| crystal | space group | system | method | remark | result |
|---|---|---|---|---|---|
| ordered Mg$_{0.2}$Hg$_{0.8}$Te | I$\bar{4}$m2, #119 | Zn interstitial (Zn$_\text{i}$) | r²SCAN+rVV10 | with one Hg atom pushed out of its site | volume that one added Zn atom takes up 11.7 Å³ |
| Ca$_4$Al$_2$Si$_2$O$_{11}$ (110) | C2, #5 | - | DFT-r2SCAN | - | surface energy 1.4 J/m2 |
| BiSb$_2$Te$_3$ | P$\bar{3}$m1, #164 | - | HSE06+D3 | - | net moment 0.0 μB/atom |
| YGa | Cmcm, #63 | - | DFT-r2SCAN | - | net moment 0.1 μB/atom |
| Ir$_3$S$_8$ | R$\bar{3}$, #148 | - | r²SCAN+rVV10 | - | bulk modulus 128 GPa |
| HfGe$_2$F$_8$ | C2/m, #12 | - | r²SCAN+rVV10 | - | net moment 0.0 μB/atom |
| Sr$_2$LaGaO$_5$ | Ima2, #46 | - | r²SCAN+U, at the ground state's structure | - | estimated depth of Ce³⁺'s 5d level below the conduction band 0.63 eV |
| rock-salt CaTe | Fm-3m | - | r²SCAN+rVV10 | - | shear modulus 27 GPa; Young's modulus 68 GPa |
| PbGeS2 | P21/c | - | HSE06+D3 | - | calculated least direct gap 2.15 eV; density 6.09 g/cm³; energy above competing phases 26 meV/atom |
| double perovskite Sr$_2$ScSbO$_6$ | P2$_1$/c, #14 | - | G0W0@r²SCAN, before the exciton | - | calculated band gap by G0W0, before the exciton 6.67 eV |
| Ho6NpO12 | R-3 | - | DFT-HSE06 | 4f levels left out | calculated least direct gap 3.84 eV |
| Mn$_2$CoAl | F$\bar{4}$3m, #216 | - | DFT-r2SCAN | - | bulk modulus 105 GPa |
| PmHO | R-3m | - | vdW-DF3-opt2 | - | density 6.38 g/cm³; energy above competing phases -30 meV/atom |
| Sc$_4$IrPt$_2$ (0001) | R$\bar{3}$m, #166 | - | the study of adsorption in BEEF-vdW (on RPBE's structures) | - | spread of the adsorption energy of H over BEEF-vdW's ensemble 0.10 eV; spread of the adsorption energy of CH3 over BEEF-vdW's ensemble 0.19 eV; spread of the adsorption energy of H less that of CH3 over BEEF-vdW's ensemble 0.25 eV |
| HgCd$_2$S$_3$ (13$\bar{3}$) | Cc, #9 | - | DFT-r2SCAN | - | surface energy 0.4 J/m2 |
| Cu$_{16}$Cd$_7$CoSn$_8$Te$_{16}$S$_{16}$ | Fmm2, #42 | - | r²SCAN+rVV10 | - | bulk modulus 61 GPa |